{"formula": "a-Ta28.57O71.43", "case": "Cu dopant on a Ta site, site average", "xc": "HSE06", "remark": "this method failed its lab check; a learned potential made the glass; the carrier often lies away from the defect", "(-/0) charge transition level above the VBM [eV]": 1.93, "(-/0) charge transition level below the CBM [eV]": 2.96, "(2-/0) charge transition level above the VBM [eV]": 2.09, "(2-/0) charge transition level below the CBM [eV]": 2.79, "(3-/0) charge transition level above the VBM [eV]": 1.94, "(3-/0) charge transition level below the CBM [eV]": 2.95}